First-principles data

At the HSE06 on r2SCAN geometries level, an O atom (neighbours Ga at 1.85 Å (which has 4 O), Ga at 1.85 Å (3 O), Zn at 1.98 Å (4 O); 2.8 Å from the defect) at an O vacancy holding one H (charge 0; as H on metal; the missing O was bonded to 2 Ga and 1 Zn; nearest metals Ga at 1.7 Å, Zn at 2.0 Å, Ga at 2.8 Å, Ga at 3.3 Å and Ga at 3.3 Å) in amorphous phase of In-Ga-Zn-O with 1:3:2 cation stoichiometry (remark: not checked against measurements; a learned potential made the glass; it may ionize in a larger cell; this form is never the stable one in HSE06) shows a Fermi contact coupling A_iso of ¹⁷O of -83.0 MHz, a ¹⁷O hyperfine coupling Axx (smallest-magnitude principal value) of -70.0 MHz, a ¹⁷O HFC tensor principal value of intermediate magnitude of -71.0 MHz and a principal ¹⁷O HFCC (largest in magnitude) of -108 MHz.
According to harmonic transition-state theory on rev-vdW-DF2, the reaction Ir(EtCp)* → Ir* + (EtCp)* on Si-terminated IrSi(011) (axes b < a < c) (remark: this method missed its lab check on barriers; DFT didn't follow the whole path) has a log10 of the forward rate constant in s⁻¹ at 200 °C of -15.8, a log10 of the forward rate constant in s⁻¹ at 300 °C of -10.9, a log10 of the forward rate constant in s⁻¹ at 400 °C of -7.5 and a log₁₀(k_−1/s⁻¹), reverse step, per site with θ = 1 for each reacting adsorbate, T = 300 °C of 1.1.
According to r2SCAN+rVV10, the etch step HBr(g) → Br (on 1 Ti) + H (on 1 O) (HBr splitting its H-Br bond, starting over Ti and O) on fluorinated anatase TiO2(001), with 4.7 terminal F per nm² (1.28 nm² cell) (remark: not checked against measurements) has an adsorption energy of the reactant in the initial state, negative when bound of -0.30 eV and an energy change from the separated reactants to the product of -0.85 eV.
At the LAK on r2SCAN geometries level, an In atom (neighbours O at 2.09, 2.11, 2.14, 2.20, 2.23 and 2.37 Å; nearest metal In at 3.02 Å; 4.89 Å from the defect) at an O vacancy (charge +1; the missing O was bonded to 1 Ga and 2 Zn; nearest metals Zn at 1.8 Å, Zn at 2.6 Å, Ga at 3.5 Å, Zn at 3.6 Å and Zn at 3.6 Å) in glassy InGaZnO4 (remark: not checked against measurements; a learned potential made the glass; it may ionize in a larger cell; the isotropic part lacks core polarization; this form is never the stable one in HSE06) shows an isotropic hyperfine parameter a for In-115 of 28.8 MHz, a smallest-magnitude eigenvalue of the In-115 hyperfine matrix of 27.4 MHz, a middle eigenvalue of the In-115 hyperfine matrix (ordered by magnitude) of 27.7 MHz and a principal ¹¹⁵In hyperfine coupling constant of greatest magnitude of 31.2 MHz.